DFT results

According to DFT-LDA, Mg6TeS5 (Cm) (remark: doubtful: it includes the strain energy of another functional's geometry) has an E_mix (ref. MgTe and MgS, both F-43m) of 21.65 meV/atom.